First-principles data

Calculations on V6CO2 [P-31m] with r2SCAN+rVV10 yield a volume of 10.5 Å³ per atom. With GGA-PBEsol, we obtain for intermetallic Mo5Co [C2/m, monoclinic] a density of states within about 0.2 eV of the Fermi level of 0.917 states/eV per atom. Calculations on scandium gold gallium germanide (Sc3AuGa3Ge2) [P-62m, hexagonal] with HSE06 (remark: without LO-TO splitting) yield a highest zone-center phonon of 244 cm⁻¹. Calculations on BaCuO2 (barium cuprate) [Cmmm, orthorhombic] (uniaxial strain ε = -0.8% along [010]) with r²SCAN yield a longest distance from Ba to its first shell of neighbours of 2.881 Å and a mean transverse strain of 0.196 %.